- SnSeS in Imma, (110) surface, 10.8 Å film: GGA-PBE ionization energy 5.84 eV
- indium phosphide (InP), (110)-oriented slab, around 8 angstroms thick, outermost phosphorus swapped out for antimony: GGA-PBE ionization energy 4.28 eV
- InGa3As2Sb2 (11-20) in P3m1, No. 156, 10.7 Å slab: HSE06 hybrid DFT ionization energy 5.02 eV
- Ge2PBr in Pmn21, No. 31, 2D sheet, 1L nanosheet: rev-vdW-DF2 ionization energy 5.67 eV
- tantalum oxide (Ta2O5) in Cmmm, No. 65, (010) surface plane, 19.5 Å slab: GGA-PBE ionization energy 5.53 eV
- AlGa5Te5Se, 2D sheet: HSE06 hybrid DFT ionization energy 5.70 eV
- hafnium tin oxide (HfSnO4) in P21/c, No. 14, (010) surface plane, 4.8 Å slab: GGA-PBEsol ionization energy 7.79 eV
- Ga3PAs2 (100) in Imm2, No. 44, 5.9 Å slab: HSE06@PBE ionization energy 5.49 eV
- GeSb2Te4, 2D sheet: DFT-LDA (remark: doubtful) ionization energy 5.36 eV
- magnesium oxide (MgO), (001)-oriented slab, slab thickness of about 10 Å: WC ionization energy 5.11 eV
- CrSBr, 2D sheet: HSE03 ionization energy 6.87 eV
- BiSbSTe2, 2D sheet: GGA-PBEsol (remark: doubtful) ionization energy 5.95 eV